{"compound": "a 6-atom Re cluster on monolayer 1T-HfS2", "system": "lowest form found, unreacted with the surface", "method": "rev-vdW-DF2", "remark": "the same calculation in r2SCAN+rVV10 missed its lab check; a much lower form may have been missed; a larger cell may hold a lower, longer shape; rests on an intact structure that is metastable against reacting with the surface; the flat form isn't level", "energy to remove one atom from the cluster as an isolated adatom [eV]": 2.71}